Calculated properties

Formula & System & Method & Remark & Lowest-formation-energy charge state with the Fermi level at the valence band edge of amorphous Si3N4 [e] & Stable defect charge for the Fermi level at the bottom of the conduction band of amorphous Si3N4 [e] \\
\hline
silicon interstitial close to the SiO2/Si3N4 interface & interface 1, 2.3 Å into a-Si3N4, charge +2: bonded to 2 N, charge -2: bonded to 1 N + 3 Si & HISS & one site in one model; shallow levels aren't counted; includes a wider rearrangement of the stack; its rebonding leaves an atom further out short of a bond; the defect moves or rebonds away from this site & 2 & -2 \\